Calculated properties

| compound | space group | system | theory | remark | result |
|---|---|---|---|---|---|
| OsAl2 | I4/mmm, No. 139 | - | r2SCAN | without LO-TO splitting | highest phonon wavenumber at q = 0 (without LO–TO splitting) 472 cm-1 |
| MnTaWO6 | P42nm, No. 102 | - | r2SCAN+U and HSE06 | signs depend on the cell's orientation | e15 component of the piezoelectric stress tensor 0.19 C/m²; e31 component of the piezoelectric stress tensor -0.65 C/m²; e33 component of the piezoelectric stress tensor -0.16 C/m² |
| hexagonal Ga2S3 | P61 | at 600 K | r2SCAN | - | frequency ω at which the normalized cumulative κ_L reaches 50% 38 cm-1; frequency ω at which the normalized cumulative κ_L reaches 90% 70 cm-1 |
| Ba5Dy8Zn4O21 | I4/m, No. 87 | - | r2SCAN | - | upper limit of the phonon spectrum 610 cm-1; highest LO phonon frequency at Γ 602 cm-1; mean vibrational frequency 270 cm-1; θ_D (from mean phonon frequency) 519 K; largest frequency gap in the phonon band structure 0 cm-1; zero-point vibrational energy (ZPVE) 50.3 meV atom⁻¹ |
| Sr3BiO6 | R-3, No. 148 | - | r2SCAN | - | pressure coefficient of the highest-frequency mode 7.6 cm-1/GPa; −d ln ω_max/d ln V 1.12; minimum mode Grüneisen parameter for frequencies at or above 50 cm-1 -0.8; incompressibility 84 GPa |
| TbAl | Pbcm, No. 57 | - | r2SCAN | - | Tb-projected ⟨ω_ph⟩ 90 cm-1; Al-projected ⟨ω_ph⟩ 234 cm-1 |
| Ga4B6O15 | R3, No. 146 | - | r2SCAN | signs depend on the cell's orientation | piezoelectric matrix element d11 (strain-charge form) 0.1 pC/N; piezoelectric matrix element d14 (strain-charge form) 0.4 pC/N; piezoelectric matrix element d15 (strain-charge form) 0.1 pC/N; piezoelectric matrix element d22 (strain-charge form) -2.2 pC/N; piezoelectric matrix element d31 (strain-charge form) -0.3 pC/N; piezoelectric matrix element d33 (strain-charge form) 0.1 pC/N |
| CrNbS5 | P21/m | - | r2SCAN+rVV10 | - | vibrational free energy at 50 K 47 meV atom⁻¹; vibrational free energy at 100 K 45 meV atom⁻¹; vibrational free energy at 200 K 33 meV atom⁻¹; vibrational free energy at 298 K 12 meV atom⁻¹; vibrational free energy at 600 K -92 meV atom⁻¹; vibrational free energy at 1000 K -288 meV atom⁻¹ |
| L10-ordered MnGa | - | - | PBEsol | - | resistivity ρ at 300 K 20.0 uOhm cm |
| MgIn2S4 | I-42m, No. 121 | 600 K | r2SCAN+rVV10 | - | single-grain lattice thermal conductivity κ_l (a axis, 100 nm grain) 2.8 W/mK; phonon thermal conductivity in the b direction inside one 100 nm grain 2.8 W/mK; phonon thermal conductivity in the c direction inside one 100 nm grain 1.7 W/mK |
| W2NiB2 | Immm, No. 71 | p-type conduction | r2SCAN with spin–orbit coupling | The undoped crystal's own electrons and holes change the coefficient by 10 μV/K or more up to 10²¹ per cm³ at 300 K, up to 10²¹ at 600 K and up to 10²¹ at 900 K, and the second set's often at heavier doping and lower temperature too. Those values hang on the overlap, and on giving electrons and holes the same relaxation time. r2SCAN can close a real gap. HSE06 gives these bands no gap | thermopower S with 1e+18 carriers/cm³ at 600 K 14 μV/K; thermopower S with 1e+19 carriers/cm³ at 600 K 14 μV/K; thermopower S with 1e+20 carriers/cm³ at 600 K 15 μV/K; thermopower S with 1e+21 carriers/cm³ at 600 K 30 μV/K |
| CaNi(CO3)2 | R-3 | at 300 K | r2SCAN+U | - | lattice thermal conductivity (κ_l) along [100] 7.3 W/mK; phonon thermal conductivity along b 7.3 W/mK; lattice thermal conductivity κ_l in the c direction 6.0 W/mK |